Calculated properties

We ran PET-OMat-S (machine-learned potential) on CaTaTe3 in P63/mmc and found that its lowest ω_opt(Γ) (< 0 if imaginary) is -117.0 1/cm.
We ran RPBE on Al3 As2 P1 in Imm2 and found that its lowest ω_opt(Γ) (< 0 if imaginary) is 99.61 1/cm.
We ran PET-OMat-S (machine-learned potential) on Cd1 Cl1 P1 Sr1 in Pmm2 and found that its lowest ω_opt(Γ) (< 0 if imaginary) is 60.95 1/cm.
When a 2D sheet of platinum diselenide (under an in-plane biaxial strain of -0.75%) is calculated with GGA-PBEsol, the lowest ω_opt(Γ) (< 0 if imaginary) is 179.4 1/cm.